Simulation summary

HSE06 run on F on O's site in amorphous InGaZnO4, mean over 3 sites with 3 In + 1 Ga around the replaced O (remark: a learned potential made the glass; not checked against measurements; some sites trap no further electrons; some of its traps are shallow in r2SCAN, and may ionise in a larger cell) finished: (−/+) level's depth below the conduction band minimum = -1.14 eV